Computed values

Sn2Pt2S6TeSe (space group Cm) by DFT (LDA) (remark: doubtful: it includes the strain energy of another functional's geometry) => formation enthalpy -0.5 eV atom⁻¹